We ran r2SCAN on a Zn atom (bonded to 4 O; 3.42 Å from the defect) at an O vacancy holding two H (charge 0; as two H on metals; the missing O was bonded to 1 Ga and 2 Zn; nearest metals Ga at 1.8 Å, Zn at 2.0 Å, Zn at 2.1 Å, Zn at 2.8 Å and Zn at 3.7 Å) in amorphous Ga-Zn oxide (Ga:Zn = 1:1) (remark: not checked against measurements; a learned potential made the glass; with the core hole its sign may differ) and found that its Zn 1s binding energy shift in the initial-state approximation, relative to the Zn mean in the pristine film is -0.16 eV and its defect-induced initial-state shift in the Zn 1s binding energy of the same atom is 0.03 eV.
We ran r2SCAN on a Zn atom (bonded to 4 O; 3.60 Å from the defect) at an O vacancy (charge 0; the missing O was bonded to 1 In, 1 Ga and 1 Zn; nearest metals Zn at 1.5 Å, Ga at 1.7 Å, In at 2.5 Å, In at 3.1 Å and Ga at 3.4 Å) in non-crystalline In–Ga–Zn oxide with [In]:[Ga]:[Zn] = 3:2:1 (remark: not checked against measurements; a learned potential made the glass; with the core hole its sign may differ) and found that its Zn 1s binding energy shift in the initial-state approximation, relative to the Zn mean in the pristine film is 0.27 eV and its defect-induced initial-state shift in the Zn 1s binding energy of the same atom is 0.01 eV.